{"compound": "reaction of Sn(CH3)2Cl2 with HCl to form Sn(CH3)Cl3 and CH4 in the gas phase", "method": "PW6B95-D3(BJ)//ωB97X-D3(BJ)", "reaction enthalpy at 298 K [kJ/mol]": -95.8}